First-principles data

Within CCSD(T)//ωB97X-D3(BJ), the gas-phase reaction MoO2Br2 + Si(OH)(NH2)3 → MoO2(OSi(NH2)3)Br + HBr (second reactant: a molecular model of a silanol on nitride; surface modeled: silicon nitride) (remark: not checked against measurements; the new group bends back onto the metal, which a surface may not allow) is found to have a ΔH_rxn at 298 K of -7.5 kJ/mol.
Within CCSD(T)//PBE0-D3(BJ), the gas-phase reaction cyclo[CH2CH2CH2CH2CH2CH2CHCH] → cyclo[CH2CH2CH2CH2CH2CHCHCH] + H (remark: not checked against measurements; the program warned about an electronic state) is found to have an enthalpy of reaction at 298 K of 351.7 kJ/mol.
Within optB88-vdW//PBE0-D3(BJ), the gas-phase reaction Si(CH3)3(OC(CF3)(CHC(CF3)(O))) → Si(CH3)(OC(CF3)(CHC(CF3)(O))) + C2H6 (remark: not checked against measurements; a ground state's spin is unsure) is found to have an enthalpy of reaction at 298 K of 159.8 kJ/mol.
the ligand-exchange pathway from RhCl(PF₃)₂ + Zn(C₂H₅)₂ to Rh(C₂H₅)(PF₃)₂ + Zn(C₂H₅)Cl in the gas phase was studied in PW6B95-D3(BJ)//ωB97X-D3(BJ) (remark: not checked against measurements), where its ΔH_rxn at 298 K equals -98.8 kJ/mol.